Computed values

| Crystal | Symmetry | System | Method | Remark | Bader charge of the Ir atom in charge state +1 [e] | Bader charge of the Ir atom in charge state 0 [e] |
|---|---|---|---|---|---|---|
| Ta3N5 | Cmcm | Ir on Ta's site, on the 8f site with 6 N neighbours at a mean 2.09 Å | r²SCAN | this charge state isn't settled | 1.67 | 1.54 |